Simulation summary

crystal & space group & case & method & remark & result \\
\hline
YCr$_{2}$SiP & I4mm, #107 & - & DFT (PBEsol) & not the ground state & frequency of the lowest Γ-point optical mode (negative values denote imaginary frequencies) 162.4 cm^-1 \\
Cs$_{2}$SnCl$_{2}$I$_{2}$ & I4/mmm, #139 & +0.8% biaxial strain parallel to (100) & HISS+SOC & - & frequency of the lowest Γ-point optical mode (negative values denote imaginary frequencies) -107.6 cm^-1 \\
Mg$_{2}$Zr$_{2}$Zn & I4/mmm, #139 & - & PET-MAD-S 1.6 (machine-learned potential) & - & frequency of the lowest Γ-point optical mode (negative values denote imaginary frequencies) 96.55 cm^-1 \\
CdAu$_{2}$Sn & Pm, #6 & - & SevenNet-l3i5 (machine-learned potential) & doubtful: it relaxed to a cell whose proportions differ from the given one's by over 8% & frequency of the lowest Γ-point optical mode (negative values denote imaginary frequencies) 32.66 cm^-1 \\
Al$_{7}$As$_{2}$Sb$_{5}$ & R3m, #160 & -2% strain applied along the [11$\bar{2}$0] axis & PET-OMAD-S (machine-learned potential) & - & frequency of the lowest Γ-point optical mode (negative values denote imaginary frequencies) 30.50 cm^-1 \\
silver lanthanum molybdate (LaAgMo$_{2}$O$_{8}$) & I$\bar{4}$, #82 & +1.5% biaxial strain parallel to (001) & r2SCAN meta-GGA & - & frequency of the lowest Γ-point optical mode (negative values denote imaginary frequencies) 70.81 cm^-1; average ε$_{∞}$ 4.390; directionally averaged long-wavelength refractive index 2.095; optical birefringence (extraordinary minus ordinary) -0.030 \\
LaNi2Si2 & I4/mmm & - & CHGNet 0.3.0 (machine-learned potential) & - & frequency of the lowest Γ-point optical mode (negative values denote imaginary frequencies) 62.00 cm^-1 \\
C15 NdIr$_{2}$ & - & - & DFT (PBEsol) & - & frequency of the lowest Γ-point optical mode (negative values denote imaginary frequencies) 59.71 cm^-1 \\
Ru4Al3In9 & P1 & +2.4% biaxial strain in the (001) plane & r2SCAN meta-GGA & - & frequency of the lowest Γ-point optical mode (negative values denote imaginary frequencies) 47.83 cm^-1 \\
TaVPd$_{2}$Si$_{4}$ & P4/mmm, #123 & - & PET-MAD-S 1.6 (machine-learned potential) & - & frequency of the lowest Γ-point optical mode (negative values denote imaginary frequencies) 70.78 cm^-1 \\
Sr$_{2}$HfSnO$_{6}$ & C2/m, #12 & using the Sr$_{2}$TiSnO$_{6}$ cell parameters & DFT (PBEsol) & - & frequency of the lowest Γ-point optical mode (negative values denote imaginary frequencies) 82.77 cm^-1; average ε$_{∞}$ 4.269; directionally averaged long-wavelength refractive index 2.066 \\
PbGe$_{4}$SSe$_{4}$ & R3m, #160 & - & PET-OMat-S (machine-learned potential) & - & frequency of the lowest Γ-point optical mode (negative values denote imaginary frequencies) 30.80 cm^-1 \\